Computed values

monoclinic HgCd2Mg3S6 (No. 8), Cd-site Cu (Cu_Cd) (site 2 of 2), on 1 of 6 sublattice sites / r²SCAN+D4 / total spin magnetic moment of the cell 1 μ_B / maximum site-projected spin moment 0.450 μ_B
rhombohedral AlInMg3O6 (No. 160), O-site N (N_O) (site 3 of 6), on 1 of 18 sublattice sites / PBEsol+SOC / total spin magnetic moment of the cell 1 μ_B / maximum site-projected spin moment 0.495 μ_B / highest atom-resolved orbital moment mL in absolute value 0.001 μ_B
rhombohedral double perovskite TaBiBa2O6, Bi-site Pt (Pt_Bi), on 1 of 4 sublattice sites / r²SCAN+rVV10 / total spin magnetic moment of the cell 1 μ_B / maximum site-projected spin moment 0.706 μ_B
trigonal ordered AlAs0.25Sb0.75 (No. 156), neutral Al-on-As antisite defect (Al_As), 72 atoms/cell / LDA (remark: doubtful: the moment doesn't fit the electron count, so bands are partly filled on this k-mesh) / total spin magnetic moment of the cell 0.964 μ_B / maximum site-projected spin moment 0.056 μ_B
tetragonal VSc2O5 (No. 82), vanadium-site Ga (Ga_V) (4-fold site), on 1 of 5 sublattice sites / HLE17 / total spin magnetic moment of the cell 3.009 μ_B / maximum site-projected spin moment 0.877 μ_B
triclinic Al4Ga4NP7 (No. 1), Ga-site Pb (Pb_Ga) (site 3 of 4), on 1 of 8 sublattice sites / r2SCAN (remark: doubtful: the moment doesn't fit the electron count, so bands are partly filled on this k-mesh) / total spin magnetic moment of the cell 0.778 μ_B / maximum site-projected spin moment 0.176 μ_B
tetragonal GaCo3Sc4 (No. 123), neutral missing Co atom (V_Co) (site 1 of 2), 32 atoms/cell / r2SCAN (remark: doubtful) / total spin magnetic moment of the cell 5.38 μ_B
rhombohedral ordered In0.2Al0.8As0.2Sb0.8 (No. 160), neutral missing Sb atom (V_Sb) (site 2 of 4), 70 atoms/cell / r²SCAN+D3(BJ) (remark: doubtful) / total spin magnetic moment of the cell 0.452 μ_B / maximum site-projected spin moment 0.069 μ_B
hexagonal pentavanadium trisilicide (No. 193), vanadium-site Nb (Nb_V) (15-fold site), on 1 of 20 sublattice sites / PBEsol (remark: doubtful: two programs disagree under PBEsol) / total spin magnetic moment of the cell 0.000 μ_B
β-InSe (P63/mmc), Re substituting for Se, 6.25% Re / rVV10 / total spin magnetic moment of the cell 3 μ_B / maximum site-projected spin moment 2.094 μ_B
tetragonal TiSn2O4 (No. 135), Sn-site Hf (Hf_Sn), on 1 of 8 sublattice sites / HLE17 / total spin magnetic moment of the cell 2 μ_B / maximum site-projected spin moment 0.520 μ_B
CdZn2S3 (R3m), Ga substituting for Zn (site 1 of 2), 1 in 8 / HSE06 (remark: doubtful) / total spin magnetic moment of the cell 0.250 μ_B / maximum site-projected spin moment 0.077 μ_B
CsRb2BiF6 (R3), neutral F vacancy (site 1 of 2), 40-atom cell / PBEsol / total spin magnetic moment of the cell 1 μ_B / maximum site-projected spin moment 0.168 μ_B
rhombohedral PtCoIr2 (No. 160), neutral missing Co atom (V_Co), 36 atoms/cell / PBEsol (remark: doubtful) / total spin magnetic moment of the cell 12.53 μ_B
CoNi2Sn4 (R-3m), Fe substituting for Ni, 1 in 8 / HSE06 (remark: doubtful) / total spin magnetic moment of the cell 9.221 μ_B
3R β-CuCNS (No. 160), Cu-site Ru (Ru_Cu), on 1 of 8 sublattice sites / r2SCAN / total spin magnetic moment of the cell 3 μ_B
RbKAuP (Amm2), neutral Au vacancy, 32-atom cell / PBE0 / total spin magnetic moment of the cell 1 μ_B / maximum site-projected spin moment 0.192 μ_B
monoclinic rubidium hexatitanate (No. 12), neutral missing Ti atom (V_Ti) (site 2 of 3), 42 atoms/cell / PBEsol / total spin magnetic moment of the cell 4 μ_B / maximum site-projected spin moment 1.123 μ_B
rhombohedral BiMoF6 (No. 148), neutral missing Bi atom (V_Bi), 32 atoms/cell / PBEsol / total spin magnetic moment of the cell 9 μ_B / maximum site-projected spin moment 1.890 μ_B
hexagonal SnGe5 (No. 186), Ge-site P (P_Ge) (site 4 of 5), on 1 of 40 sublattice sites / r²SCAN+rVV10 (remark: doubtful: the moment doesn't fit the electron count, so bands are partly filled on this k-mesh) / total spin magnetic moment of the cell 0.513 μ_B / maximum site-projected spin moment 0.045 μ_B
orthorhombic Cu2Ag2O3 (No. 70), O-site P (P_O) (next to 4 Cu), on 1 of 12 sublattice sites / HSE06 / total spin magnetic moment of the cell 3 μ_B / maximum site-projected spin moment 0.672 μ_B
orthorhombic PtSrO3 (No. 63), neutral missing Pt atom (V_Pt), 30 atoms/cell / PBEsol (remark: doubtful: the moment doesn't fit the electron count, so bands are partly filled on this k-mesh) / total spin magnetic moment of the cell 1.759 μ_B / maximum site-projected spin moment 0.216 μ_B
rhombohedral Eu3B2O6 (No. 167), neutral missing Eu atom (V_Eu), 44 atoms/cell / PBEsol / total spin magnetic moment of the cell 75 μ_B / maximum site-projected spin moment 6.637 μ_B
Al2BiSbO8 (Cmmm), Hg substituting for Al, 1 in 4 / LAK (remark: doubtful) / total spin magnetic moment of the cell 0.500 μ_B / maximum site-projected spin moment 0.115 μ_B